Crystal  Symmetry  System  Method  Remark  Result
B2 RuAl  -  +4.5% shear strain between [001] and [110]  DFT (LDA)  without LO-TO splitting  top zone-centre optical mode 360 cm-1
Nb5As2P3  P-6m2  -  DFT-r2SCAN  doubtful  phonon-induced electrical resistivity parallel to the basal plane at 300 K 38.05 uOhm cm; phonon resistivity ρ_ph parallel to c at T = 300 K 16.97 uOhm cm; electron-phonon coupling constant λ 0.090; electron mean free path λ (300 K) 18.78 nm
TaWRu4Rh2  C2/m, no. 12  -  DFT-PBEsol  without LO-TO splitting  top zone-centre optical mode 266 cm-1
SrHOI  P6_3mc, no. 186  -2% biaxial strain in the (0001) plane  DFT-r2SCAN  -  lattice parameter a 4.192 angstrom; lattice parameter c 11.63 angstrom; mass density 4.345 g/cm^3; mean distance to the closest neighbouring atom 1.875 angstrom; shortest I nearest-neighbour distance 3.065 angstrom; maximum first-shell bond length around iodine 3.829 angstrom
Cs2NaLiS2  P-4m2  -  DFT-r2SCAN  doubtful  conduction-band effective mass 0.73 m₀
BaRuAsO6  P312, no. 149  -  MACE-MPA-0 (machine-learned potential)  not the ground state  lowest optical phonon frequency at Γ (imaginary shown as negative) 84.50 cm-1
MgSnF6  Fm-3m, no. 225  -  DFT-PBEsol  -  atomic volume 15.4 Å3/atom
Ca2AlSbO6  C2/m, no. 12  -  DFT-PBEsol  -  incompressibility 173 GPa
L12 TaIr3  Pm-3m, no. 221  at 8 GPa  HISS  -  density of states within about 0.2 eV of the Fermi energy 0.185 states/eV per atom; average band velocity magnitude at E_F 8.991 10⁵ m/s
HfSn2GeO8  Cmm2  -  HSEsol  -  calculated band gap 3.57 eV
Lu2N  R-3m, no. 166  -  DFT-HSE06  -  C13 34.34 GPa; C33 187.5 GPa; C44 26.51 GPa; Poisson's ratio from the Hill-averaged bulk and shear moduli 0.295; isotropic aggregate V_P 3.860 km s⁻¹; polycrystalline shear wave velocity 2.082 km s⁻¹
Ta6C5  C2/m, no. 12  +1% biaxial strain in the (001) plane  BEEF-vdW  -  atomic volume 12.2 Å3/atom